First-principles data

SrCuF4 in I4/mcm, face: (0 0 1) by r²SCAN → minimum surface energy among terminations of the (001) plane 0.53 J m⁻²
Cd2GaPN4 in I-4 by HSE06 → computed band gap Eg 2.4 eV